Crystal; Symmetry; System; Method; Remark; Result
CaPtP; Pmc21; r2SCAN structure, axes a < c < b; r2SCAN; "its Fermi surface is small, so slight doping could change this greatly; it has a gap, or nearly one, in some functional, so may be no metal"; average Fermi velocity 2.07 ×10⁵ m/s
acetylacetone (enol) adsorbed on bare RuO2(110); -; coverage 0.85 per nm², intact; r2SCAN+rVV10; "this method missed its lab check; the slab's magnetism is unchecked; the slab's magnetism is probably much exaggerated; at best metastable, as a reacted form is lower in r2SCAN+rVV10"; E_ads (negative for stable adsorption) -2.21 eV
diamond cubic Si; Fd-3m; Al on Si's site next to interstitial Ni, charge 0, spin 1/2, about Cs symmetry, nucleus: Si with 4 Si at 2.34 to 2.36 Å, 4.48 Å from the atom with the most spin, mean of 2 alike; r2SCAN on HSE06 geometries; "rough, as it's sensitive to the k-mesh; the isotropic part lacks core polarization"; "isotropic hyperfine interaction with the ²⁹Si nucleus -5.53 MHz; axial spin-dipolar term b of the ²⁹Si A-tensor (A∥ = a_iso + 2b) -2.43 MHz"
tantalum nitride TaN; P-6m2, no. 187; Al dopant on a N site, chemical potentials bounded by the elemental phases or spontaneous vacancy formation, competing compounds not considered; PBEsol on r2SCAN geometries; "not checked against measurements; may not be converged with the cell's size"; "heat of solution of bulk aluminum at the Ta-rich limit 7.04 eV; heat of solution of bulk aluminum at the N-rich limit 9.71 eV"
bare Pt(111); -; "reaction C5H14NSi* + H2 → SiMe3(NMe2) + H* at a full inhibitor layer of (dimethylamino)trimethylsilane (bound by SiMe3(NMe2) → SiC5H14N* + ½ H2; 1.8 per nm²), 1.67 nm² cell"; optB88-vdW//r2SCAN+rVV10; r2SCAN+rVV10 missed its lab check on layers' densities and losses; "E_a from the adsorbed state 0.44 eV; apparent activation energy relative to the separated reactants 0.37 eV; maximum activation energy from any minimum along the reaction path 0.77 eV; reaction energy before product desorption, relative to the separated reactants -0.51 eV; overall reaction energy, separated reactants to separated products 0.66 eV; by-product desorption energy 1.17 eV"
amorphous In-Ga-Zn oxide (In:Ga:Zn = 2:3:1); -; H on metal at an O vacancy holding two H (charge 0); r2SCAN; "such values missed their lab check, which had only other elements; a learned potential made the glass"; "avg. absolute ²H QCC (C_Q, 4 sites) 0.076 MHz; lowest absolute value of C_Q(²H) across 4 sites 0.062 MHz; ²H C_Q magnitude (max. of 4 sites) 0.090 MHz; ²H NQCC (C_Q) magnitude scatter (1σ, N = 4 sites) 0.013 MHz"
bare TiN(100); -; F atom (bonded to Ti of the surface) of reacted hexafluorobutadiene (split into C4F5 (on Ti) and F (on Ti)), coverage 0.86 per nm²; PBEsol ΔSCF on r2SCAN+rVV10 geometries; "its lab check passed, but had no case like this; other products may be lower"; F 1s core-level binding energy relative to E_F (calibrated against one experimental peak) 683.87 eV
Cl_O in amorphous In-Ga-Zn-O (In:Ga:Zn = 5:1:3); -; mean over sites, E_F = E_CBM, vs. ½Cl2 and ½O2; HSE06; "a learned potential made the glass; not checked against measurements; some sites trap no further electrons"; formation energy of the defect in the +1 charge state 1.42 eV
gas-phase dissociative ionization e⁻ + CH2=CMeCOOMe → CH3OC(O)CCH2 + CH3⁺ + 2 e⁻; -; parent molecule: methyl methacrylate; ωB97M-V//ωB97X-D3(BJ); -; thermochemical threshold E_th(0 K) 14.09 eV
non-crystalline SiC hydrogenated to 42 at.% H (cell formula Si40C44H60); -; reaction Si-C + NH3 → Si-NH2 + H-C of one molecule with one Si-C bond, for cleavage of one typical Si–C bond of length 1.88 Å, Si center bound to 4 C, departing C bound to 2 H and 2 Si, angles at C of 107°, 108° and 111° to the bond; PBE0-D3(BJ) on r2SCAN+rVV10 geometries; "barely checked against measurements; the glass is a bond-switching model; probably about 0.2 eV too low, to judge by coupled cluster on molecules"; "saddle-point energy (isolated molecule + pristine glass taken as zero) 3.46 eV; reaction barrier measured from the molecule's most stable state beside the bond 3.83 eV"
Mo(110) with half a monolayer of O adsorbed at three-fold hollows in a (2×1) pattern; -; "surface Mo atom (bonded to 2 O and 10 Mo, and to O of the adsorbate; 1.1 Å below the adsorbate-free surface's top heavy atom) beside reacted Si(OEt)4 (split into C6H15O3Si (on Mo and O) and C2H5O (on Mo)), θ = 0.89 nm⁻²"; RPBE ΔSCF on r2SCAN+rVV10 geometries; "its lab check passed, but had no case like this; other products may be lower"; "Mo 3d5/2 core-level binding energy relative to E_F (calibrated against one experimental peak) 228.35 eV; Mo 3d5/2 relative binding energy (substrate line set to zero) 0.46 eV"
reaction Ru(C2H5)Cp(CO)2* + H* → Ru(C2H5)(CO)2* + CpH* on Ru(0001) precovered with 7.5 H per nm²; -; supercell area of 1.59 nm²; harmonic transition-state theory on optB88-vdW//rev-vdW-DF2; "the same calculation in rev-vdW-DF2 missed its lab check on clean surfaces' barriers; a lower path, on which other bonds change too, may exist; DFT didn't follow the whole path; may be too fast, as any rise to the separated fragments isn't counted"; "log10 of the forward rate constant in s⁻¹ at 200 °C, per site at unit coverages -2.4; log10 of the forward rate constant in s⁻¹ at 300 °C, per site at unit coverages 0.5; log10 of the forward rate constant in s⁻¹ at 400 °C, per site at unit coverages 2.5"
dissociative (e,2e) reaction of gas-phase RuCl(CO)3 leading to neutral Ru(CO)3 and the Cl⁺ ion; -; -; r2SCAN-D4//ωB97X-D3(BJ); not checked against measurements; thermochemical threshold E_th(0 K) 16.51 eV
Heusler Ni2VAl; -; -; PBEsol; "not checked against measurements; the lattice has imaginary phonons at 295 K in one or more functionals"; "areal ballistic conductance for transport normal to the (001) plane 0.707 ×10¹⁵ S/m²; areal ballistic conductance for transport normal to the (110) plane 0.735 ×10¹⁵ S/m²; areal ballistic conductance for transport normal to the (111) plane 0.756 ×10¹⁵ S/m²; mean ballistic G/A, averaged over all planes 0.736 ×10¹⁵ S/m²"
gaseous GaCl(NH2); -; name: amidochlorogallium; binary-encounter-Bethe (BEB) theory on Hartree-Fock orbitals with an ωB97M-V threshold; not checked against measurements; "σ_ion (total, electron impact, 70 eV) 8.61 Å²; σ_ion (total, electron impact, 100 eV) 8.37 Å²; σ_ion (total, electron impact, 200 eV) 6.74 Å²; σ_ion (total, electron impact, 500 eV) 4.12 Å²; σ_ion (total, electron impact, 1000 eV) 2.58 Å²"
polar orthorhombic (Pca21) HfO2 with Zr on 50% of the cation sites, with the dopants filling adjacent cation planes in turn, normal to the polar phase's c axis; -; stress-free, Hf16Zr16O64 cell, single domain, axis 1 the long one and 3 along the polarization as counted from fluorite; HSE06; not checked against measurements; "piezoelectric stress coefficient e33 -1.35 C m⁻²; piezoelectric stress coefficient e31 -1.91 C m⁻²; piezoelectric stress coefficient e32 -1.58 C m⁻²; piezoelectric stress coefficient e15 -0.31 C m⁻²; piezoelectric stress coefficient e24 0.60 C m⁻²"
ferroelectric LiTaO3; R3c, no. 161; C dopant on an O site, under the most favourable growth conditions for the dopant, Δμ_C = 0 eV and Δμ_O = -3.96 eV relative to the elemental phases; r2SCAN with HSE06 band edges; not checked against measurements; "formation energy in the +4 charge state with the Fermi level at the valence band maximum -9.14 eV; formation energy in the +3 charge state with the Fermi level at the valence band maximum -5.45 eV; formation energy in the +2 charge state with the Fermi level at the valence band maximum -2.05 eV; formation energy in the +1 charge state with the Fermi level at the valence band maximum 1.34 eV; formation energy in the 0 charge state with the Fermi level at the valence band maximum 4.62 eV; formation energy in the -1 charge state with the Fermi level at the valence band maximum 7.88 eV"
the gas-phase reaction Al(N(CH3)2)Cl2 → Al(CH3NCH2)Cl2 + H; -; -; ωB97M-V//PBE0-D3(BJ); not checked against measurements; Δ_rH(298 K) 383.5 kJ/mol
beryllium- and tin-codoped wurtzite AlN, with 16.7% and 16.7% of cation sites occupied, respectively; -; stress-free, Al32Be8Sn8N48 SQS supercell, one configuration; r2SCAN+rVV10; -; "mean Z* of Al normal to the c axis 2.56 e; mean c-axis Born effective charge of Al 2.70 e; mean Z* of Be normal to the c axis 1.83 e; mean c-axis Born effective charge of Be 1.89 e; mean Z* of Sn normal to the c axis 3.18 e; mean c-axis Born effective charge of Sn 3.60 e"
(101) twin boundary in monoclinic HfO2; -; -; r2SCAN; -; radius of the largest empty sphere, measured to the nearest atom center 2.08 angstrom
freestanding (01-12)-oriented α-Al2O3 (corundum structure, R-3c) film 10 cation layers thick; -; 4.8 x 4.8 x 13.0 Å reference cell for hkl, uncovered surfaces; r2SCAN+rVV10; this method missed its lab check; "expansion (+) or contraction (−) of the 1–2 cation layer spacing relative to bulk (numbering starts at the outermost layer, both faces averaged) -9.8 %; expansion (+) or contraction (−) of the 2–3 cation layer spacing relative to bulk (numbering starts at the outermost layer, both faces averaged) 2.8 %; expansion (+) or contraction (−) of the 3–4 cation layer spacing relative to bulk (numbering starts at the outermost layer, both faces averaged) -1.2 %; expansion (+) or contraction (−) of the 4–5 cation layer spacing relative to bulk (numbering starts at the outermost layer, both faces averaged) 0.0 %; expansion (+) or contraction (−) of the 5–6 cation layer spacing relative to bulk (numbering starts at the outermost layer, both faces averaged) -0.1 %"
H3PO4-mediated Al–O bond scission in the Al2O3 model cluster AlF2(H2O)-OAl(OH)2(H2O) in water; -; plus 3 explicit H2O, etchant conc. 1 M, route beginning with attachment of the incoming group to the metal; PBE0-D3(BJ)/SMD//B3LYP-D4; "this method missed its lab check; the metal has fewer neighbors than in many solids, so may react far more easily than its film; the metal may hold too few waters; ωB97M-V's barriers on metals are below measured ones; forms with a further bridge, which can be much lower, were left out"; "activation free energy at 25 °C (largest rise from the reactants or any earlier minimum) 30.5 kJ/mol; log₁₀(k_TST/s⁻¹) per bond (25 °C, [etchant] = 1 M) 7.4"
4H-SiC; -; Al dopant on a Si site, 4H polytype, charge 0, spin 1/2, on the hexagonal site of Si, about C1 symmetry, nucleus: Si with 4 C at 1.85 to 1.90 Å, 1.85 Å from the atom with the most spin, mean of 2 alike; HSE06; "the cell is far too small for this state; sensitive to the k-mesh; the isotropic part lacks core polarization"; "eigenvalue of A(²⁹Si) closest to zero 11.0 MHz; ²⁹Si hyperfine parameter A_2 (principal values ordered by magnitude) 11.7 MHz; ²⁹Si HF tensor principal value A_ii (largest in magnitude) 12.0 MHz"
amorphous InGaZnO4 of low density (4.75 g/cm³); -; O atom (bonded to 1 Ga and 2 Zn at 1.78 to 1.97 Å), defect-free, quenched sample 1; LAK on r2SCAN geometries; "such values missed their lab check; a learned potential made the glass"; NQCC C_Q for ¹⁷O 5.07 MHz
vacant O site near the boundary between non-crystalline HfO2 and non-crystalline InGaZn4O7; -; 0.9 Å into the amorphous InGaZn4O7 from interface 2, total charge 0, reaction: the O vacancy + H2 → 2 H on its cations; HISS; "one path at one site in one model; an end point may not be fully relaxed; not checked against measurements"; "energy of the reaction-path starting point relative to the neutral site and H2 at infinite separation 0.68 eV; final-state energy relative to the isolated neutral site and gas-phase H2 0.14 eV"
Cl-exchanged β-Si3N4(0001) (initially 6.0 OH and 6.0 NH per nm², 2.0 OH per nm² replaced by Cl); -; 1.50 nm² supercell; HSE06//r2SCAN+rVV10; the starting surface has a lower form; ΔV_vac relative to the unmodified surface, referenced to the bulk-like potential in the slab interior -0.11 eV
the gas-phase dissociative ionization e⁻ + HfCl3(StBu) → HfCl3 + StBu⁺ (rearranged) + 2 e⁻; -; -; ωB97M-V//ωB97X-D3(BJ); not checked against measurements; thermochemical threshold E_th(0 K) 10.26 eV
Si2N2O; Cmc2_1, no. 36; Fe dopant on a Si site, charge -1, spin 5/2, about C1 symmetry, nucleus: Si with 1 O at 1.63 Å and 3 N at 1.67 to 1.74 Å, 2.98 Å from the atom with the most spin, mean of 2 alike; r2SCAN on HSE06 geometries; -; ∫(ρ↑ − ρ↓) dV over the atom's Voronoi cell 0.016 electrons
Ni2Si; Pnma; r2SCAN structure, axes b < a < c; HSE06 + Boltzmann transport with a constant mean free path; "the same calculation in r2SCAN missed its lab check; the mean Hall coefficient's sign depends on the scattering that is assumed"; "low-field Hall coefficient R_0 for H ∥ a at T = 295 K -0.271 ×10⁻¹⁰ m³/C; ordinary low-field Hall coefficient R_H for B ∥ b at 295 K (negative for electrons) -2.36 ×10⁻¹⁰ m³/C; ordinary weak-field Hall coefficient at 295 K with the field along the c axis (negative for electron-like carriers) -0.117 ×10⁻¹⁰ m³/C; ordinary Hall coefficient R_0 in the weak-field limit at 295 K, averaged over directions (negative for electron-like carriers) -0.915 ×10⁻¹⁰ m³/C"
Hf0.5Zr0.5O2 (polar orthorhombic, No. 29) doped with Lu and Ta on 3.12% and 3.12% of the cation sites respectively; -; stress-free, Hf15Zr15LuTaO64 SQS supercell, one configuration; HSE06; not checked against measurements; calculated band-gap energy (counting any defect levels) 5.39 eV
gaseous GeMe(NH2)3; -; name: triamino(methyl)germane; binary-encounter-Bethe (BEB) theory on Hartree-Fock orbitals with an ωB97M-V threshold; not checked against measurements; "σ_ion (total, electron impact, 10 eV) 0.122 Å²; σ_ion (total, electron impact, 12 eV) 0.582 Å²; σ_ion (total, electron impact, 15 eV) 1.81 Å²; σ_ion (total, electron impact, 20 eV) 4.68 Å²; σ_ion (total, electron impact, 30 eV) 9.04 Å²; σ_ion (total, electron impact, 50 eV) 12.8 Å²"
AlN(10-10), with one F on each top Al and one H on each top N; -; 0.93 nm² supercell; HSE06//r2SCAN+rVV10; -; "VBM of the upper half of the slab vs. vacuum -9.17 eV; conduction band edge of the slab's upper half on the absolute (vacuum) scale -3.14 eV"